Computed values

formula; space group; case; theory; remark; result
NaAg3I4; P-43m; -; PBEsol; without LO-TO splitting; highest-frequency Γ mode without LO–TO splitting 160 cm-1
ordered Zr0.5Ti0.5O2; Pmn21; +3% [100] uniaxial strain; rigid-ion Morse (force field); -; average volume per atom 19.5 Å^3/atom